Simulation summary

Calculations on wurtzite CdSe (space group P63mc) (+6.75% shear strain between [11-20] and [0001]) with GAM yield a strain energy of 5.544 meV per atom and a shear stress τ of 0.824 GPa.
Calculations on Al3GaInSb5 (space group R3m) (R3m order with 7% unlike pairs) with PBEsol yield an E<sub>form</sub> of -0.09 eV/atom.
Calculations on Ca<sub>2</sub>Ag<sub>4</sub>Zn<sub>3</sub>Ga (space group P-4m2, #115) with MACE-MPA-0 (machine-learned potential) yield an elastic stiffness c44 of 17.46 GPa and a Hill-averaged Poisson ratio of 0.404.
Calculations on ZnTiGa2 (space group P4/mmm) with PBEsol yield a mean atomic volume of 14.6 Å³ per atom.
Calculations on CsRbCu<sub>2</sub>SbP (space group P-3m1, #164) with SOGGA yield a mean density of states in a window of roughly ±0.4 eV centred on E<sub>F</sub> of 0.648 states/eV per atom.
Calculations on Au<sub>8</sub>In<sub>2</sub>SnPbSb<sub>4</sub> (space group Cmmm, #65) with r2SCAN yield an a-axis lattice constant of 8.065 Å, a b-axis length of 11.41 Å, a cell parameter along the c axis of 8.135 Å, a volumetric mass density of 11.62 g/cm³ and an average nearest-neighbour interatomic distance of 2.824 Å.
With PBEsol, we obtain for face-centered cubic palladium a mean density of states in a window of roughly ±0.2 eV centred on E<sub>F</sub> of 2.211 states/eV per atom, a Fermi-surface average of v<sub>F</sub> of 2.987 10⁵ m/s, a G<sub>Hill</sub> of 54.79 GPa, a polycrystalline Young's modulus (Hill) of 151.1 GPa, an elastic stiffness c11 of 250.1 GPa and an elastic stiffness c12 of 186.6 GPa. Measurements on it find a shear modulus of 43 GPa (polycrystal), a Young's modulus of 117 GPa (99.5% purity), a C11 of 226.2 GPa (280 K) and a C12 of 176.04 GPa (single crystal, 300 K).
With r2SCAN, we obtain for Ge<sub>4</sub>SiC (space group P3m1, #156) (-3% biaxial strain in the (0001) plane) an a-axis lattice constant of 3.611 Å, a cell parameter along the c axis of 9.366 Å, a volumetric mass density of 5.191 g/cm³, an average nearest-neighbour interatomic distance of 2.190 Å, a shortest bond length from Ge to its first coordination sphere of 2.012 Å and a longest Ge–neighbour distance in the first coordination sphere of 2.405 Å.
With HSE06, we obtain for La<sub>2</sub>SbTe (space group Cmme, #67) a mean density of states in a window of roughly ±0.4 eV centred on E<sub>F</sub> of 0.380 states/eV per atom.
With PBEsol, we obtain for Hf<sub>4</sub>Ag<sub>3</sub>Au<sub>5</sub> (space group I4mm, #107) an E<sub>form</sub> of -0.32 eV/atom.
Calculations on Ca<sub>3</sub>Zn<sub>2</sub>CdS<sub>3</sub>Se<sub>3</sub> (space group Cm, #8) with HSE06 yield a computed band gap of 2.54 eV.
Calculations on PdPt<sub>3</sub>Si<sub>4</sub> (space group Cc, #9) with HSE06 (remark: doubtful: it includes the strain energy of another functional's geometry) yield an E<sub>form</sub> of -0.77 eV/atom.
Calculations on Mn<sub>6</sub>GaGe (space group P4/mmm, #123) with rVV10 (remark: not the ground state; without LO-TO splitting) yield an ω<sub>max</sub>(Γ) of 299 1/cm.
With PBEsol, we obtain for CsRbNaYCl<sub>6</sub> (space group F-43m, #216) (-0.8% biaxial strain in the (001) plane) (remark: doubtful) a hole eff. mass (directional harmonic avg.) of 1.687 m_e.
Calculations on MoPtGe (space group Pnma) with SCAN+rVV10 yield a mean density of states in a window of roughly ±0.4 eV centred on E<sub>F</sub> of 0.658 states/eV per atom.
Calculations on silver indium ditelluride (space group P3m1, #156) (-0.8% biaxial strain in the (0001) plane) with r2SCAN yield a mean density of states in a window of roughly ±0.2 eV centred on E<sub>F</sub> of 0.119 states/eV per atom.
With PBEsol, we obtain for Ti<sub>2</sub>SiMoC<sub>4</sub> (space group P3m1, #156) (-2% biaxial strain in the (0001) plane) a mean density of states in a window of roughly ±0.4 eV centred on E<sub>F</sub> of 0.368 states/eV per atom, a strain energy of 9.839 meV per atom and an average in-plane stress (σ<sub>xx</sub> + σ<sub>yy</sub>)/2 (tensile > 0) of -6.638 GPa.
With r²SCAN+rVV10, we obtain for Ni<sub>4</sub>AgGa (space group Cmmm, #65) a mean density of states in a window of roughly ±0.2 eV centred on E<sub>F</sub> of 1.177 states/eV per atom.
Calculations on MoCl3 (space group Pm-3m) (at 1 GPa) with r2SCAN yield an index of refraction at 193 nm of 1.706.
Calculations on TiNiGe half-Heusler (+1.6% uniaxial strain along [111]) with HLE16 yield a hole eff. mass (directional harmonic avg.) of 1.075 m_e.
With PBEsol, we obtain for WMoCo (space group P3m1, #156) a mean atomic volume of 14.0 Å³ per atom.
With PET-OMAD-S (machine-learned potential), we obtain for In<sub>4</sub>PAsSb<sub>2</sub> (space group Ama2, #40) a G<sub>Hill</sub> of 21.66 GPa, a polycrystalline Young's modulus (Hill) of 56.37 GPa, a highest Γ-point phonon frequency of the simulation cell of 281.3 1/cm, a ΔE relative to the I-42m configuration of 2.439 meV per atom, a Hill-averaged Poisson ratio of 0.301 and a Vickers hardness (empirical model) of 3.271 GPa.
With PBEsol, we obtain for Zn<sub>3</sub>CuO (space group Pm-3m, #221) a volumetric mass density of 6.824 g/cm³, an average nearest-neighbour interatomic distance of 2.200 Å, an a-axis lattice constant of 4.063 Å and an average Zn-site bond length (2 nearest neighbors) of 2.032 Å.
With TM, we obtain for Al<sub>2</sub>Ga<sub>2</sub>N<sub>2</sub>PAs (space group Cm, #8) (remark: doubtful: it includes the strain energy of another functional's geometry) an E<sub>form</sub> of -0.40 eV/atom.